Crystal, Symmetry, Case, Method, Remark, Energy of the lowest plasmon for the best-conducting or the mean polarisation [eV]
Sr2Au3As, Fmmm, "wavelength: 1550, thickness: 10", "PBEsol, for the best-conducting or the mean polarisation", above a zero of ε1 at 0.73 eV that is too damped to count, 11.67
intermetallic ZrSn2, Fddd, -, "r2SCAN, for the best-conducting or the mean polarisation", above a zero of ε1 at 1.06 eV that is too damped to count, 15.58
terbium sulfide (TbS2), P4/nmm, -, "r2SCAN+rVV10, for the best-conducting or the mean polarisation", -, 2.53
bismuth thorium telluride (BiThTe), P4/nmm, -, "r2SCAN+rVV10, for the best-conducting or the mean polarisation", above a zero of ε1 at 1.62 eV that is too damped to count, 15.70